crystal	symmetry	case	theory	remark	magnetic moment per atom [μB per atom]
half-Heusler MnAuSb	-	on the lattice of MnPtSb	r²SCAN	-	1.59
orthorhombic Cs2Tl3VO4	Ibam, no. 72	-	r²SCAN	-	0.00
monoclinic BaMnInF7	C2/c, no. 15	-	PBE+U	-	0.50
cubic Ru2FeBi	Fm-3m, no. 225	on the lattice of Ru2FeSn	r²SCAN	-	1.17
trigonal Ir2NiCu3	P-3m1, no. 164	-	revTPSS	-	0.22
orthorhombic HfNbTi2O8	Cmm2, no. 35	+4.5% shear strain between [100] and [001]	PBEsol	-	0.07
monoclinic K2CoF5	C2/m, no. 12	-	r²SCAN	-	0.00
tetragonal La2FeAlO6	P4/mmm, no. 123	-	r²SCAN	doubtful	0.47
tetragonal CrVO4	P-421m, no. 113	-1.2% biaxial strain in the (100) plane	PBEsol+U	-	0.50
TiBiFe2O6	R3	-2% biaxial strain in the (11-20) plane	PBEsol	-	0.01
BaCoWSnO6	F-43m	-	PBEsol	-	0.30
Co7PtPd6	P4/mmm	at 8 GPa	vdW-DF2	-	1.08
O'3-NaNiO2	C2/m, no. 12	-	PBE+U	-	0.25
tetragonal Fe2OSe	P4/mmm, no. 123	-	rVV10	not the ground state	1.48
trigonal Ti8V2CuSn6	P-31m, no. 162	-	PBE	-	0.15
cubic PbCaFeTaO6	F-43m, no. 216	at 3 GPa	PBE	-	0.10
orthorhombic FePd2Pt	Fmmm, no. 69	spins alternating (100) planes	r²SCAN	-	0.00
CoAuCu	P3m1	at 5 GPa	PW91	-	0.00
monoclinic ordered Hf0.5Ti0.5VO4	P2, no. 3	-	RPBE	-	0.17
trigonal Fe2Rh3In	P-3m1, no. 164	-	r²SCAN	-	1.47
CrBr2	C2/m	-	LDA	not the ground state	1.33
Rb3CrBr6	I4/mmm	at 8 GPa	r²SCAN	-	0.30
tetragonal Fe3Co3Ga2C	P4mm, no. 99	+1% biaxial strain in the (001) plane	PBE	-	0.80
spinel MnO2	-	-2.25% biaxial strain in the (001) plane	LDA+U	-	1.00